DFT results

Formula, Symmetry, Case, experiment, Functional, Remark, Result
alpha-NaFeO2, R-3m, -, "formation enthalpy = -698 kJ/mol (trigonal, 298 K)", PBE, not the ground state, enthalpy of formation -1.35 eV per atom
Na2HgSn, F-43m, "(110) surface, 5.1 Å film", -, PET-MAD-S 1.6 (machine-learned potential), -, surface energy σ 0.34 J/m^2
EuSn3, P4/mmm, "neutral Sn vacancy (site 2 of 2), 32-atom cell, Eu-rich", -, r²SCAN, doubtful: it includes the strain energy of another functional's geometry, ΔEf 0.03 eV
6H-silicon carbide, -, "phosphorus substitutional on carbon (site 1 of 3), 1 in every 24 substituted", -, PBE0, doubtful, net μ_spin per cell 0.500 Bohr magnetons; largest on-site spin moment 0.009 Bohr magnetons